DFT results

formula	symmetry	theory	remark	result
Re6AlGe	Pm-3	HSE06	-	N(E) within ~0.2 eV of EF 0.656 states/eV per atom; Voigt–Reuss–Hill shear modulus 101.8 GPa; VRH Young's modulus 276.5 GPa; elastic stiffness c11 568.2 GPa; elastic stiffness c12 205.0 GPa; elastic stiffness c44 67.63 GPa
Ag2ZnCd	I-4m2	HSE06	doubtful: it includes the strain energy of another functional's geometry	ΔEf 0.0 eV atom⁻¹